{"formula": "gaseous ZnMe(OEt)", "case": "name: ethoxo(methyl)zinc", "xc": "CCSD(T)//ωB97X-D3(BJ)", "remark": "not checked against measurements; the ion is at best metastable", "adiabatic electron affinity [eV]": -0.15, "anion vertical detachment energy [eV]": 0.75}